Simulation summary

compound, symmetry, system, functional, remark, result
CSe2, Cmce, at 6 GPa, HSE06, -, "computed direct gap Eg,dir 1.681 eV"
GaBr2I, P63/mmc, -, r2SCAN, doubtful: it relaxed to a cell whose proportions differ from the given one's by over 8%, single-crystal elastic constant C44 -4.07 GPa
TiVIr6, P-6m2, -, TPSS, -, computed band-gap energy 0.0 eV
Ag3BiSe4, C2/m, -, PBEsol, -, computed band-gap energy 0.0 eV